Q: What does optB86b-vdW give for a bilayer of GaSe-type Ga2SeTe (Se-Ga-Ga-Te from the bottom) on ZrSe2 in AbC AccA stacking (bottom-up stacking notation, uppercase anions, strained into a commensurate 1×1 cell) (remark: not checked against measurements; rough, as the gap is nearly or fully closed)?
A: The electrostatic potential jump from the vacuum below to the vacuum above is 408.1 mV, the interlayer shear frequency ωS in the rigid-layer model is 14.3 cm-1 and the layer-breathing mode (LBM) frequency for rigid layers is 28.4 cm-1.

Q: What does optB86b-vdW give for AbC CaB-stacked PtSSe on PtS₂, with PtSSe ordered Se-Pt-S from the bottom (bottom-up stacking notation, uppercase anions, strained into a commensurate 1×1 cell) (remark: not checked against measurements)?
A: The electrostatic potential jump from the vacuum below to the vacuum above is -619.0 mV.